DFT results

Compound  Symmetry  Functional  Calculated E$_{gap}$ [eV]
AlMo$_4$S$_8$  No. 160  HSE06  1.00
CuBrCl  No. 8  r²SCAN+U+rVV10  1.13